First-principles data

Task: estimate the PET-OMat-S (machine-learned potential) result for Ca3Fe2O5 in Immm, No. 71.
Answer: VRH shear modulus G 52.06 GPa, VRH-averaged elastic modulus E 131.7 GPa, VRH Poisson's ratio 0.265, speed of sound (longitudinal, polycrystalline) 6.419 km s⁻¹, transverse sound velocity vt of the polycrystalline aggregate 3.630 km s⁻¹ and ΘD (elastic) 509.8 K

Task: estimate the PBEsol result for Mo2BGe in P63/mmc.
Answer: bulk modulus B 225 GPa

Task: estimate the WC result for BaTiSe3 (barium titanium selenide) in P4mm, No. 99.
Answer: N(E) within ~0.2 eV of EF 0.253 states/eV per atom

Task: estimate the MACE-MPA-0 (machine-learned potential) result for MoB3 (molybdenum triboride) in R-3m, No. 166 (remark: without LO-TO splitting).
Answer: maximum zone-center phonon frequency (no LO-TO splitting) 905 cm^-1